Computed values

With rev-vdW-DF2//r2SCAN+rVV10, we obtain for the reaction HBr(g) → HBr(surface, split or whole) on HBr-dosed m-HfO₂(1̄11), initially clean, at an uptake of 0.8 HBr nm⁻² (lateral cell area of 1.31 nm²) (remark: not checked against measurements) a cumulative average reaction energy up to this coverage, starting from zero of -1.98 eV.
Calculations on the reaction OH(surface) + 1/2 Cl2(g) → Cl(surface) + 1/2 O2(g) + 1/2 H2(g) on Si(100)-(2×1), with one OH and one H on each dimer, and every OH on the same side of the row, after replacing 2.5 OH per nm² by Cl (1.18 nm² cell) with rev-vdW-DF2//r2SCAN+rVV10 (remark: r2SCAN+rVV10 missed its lab check on metals) yield a cumulative average reaction energy up to this coverage, starting from zero of 1.35 eV.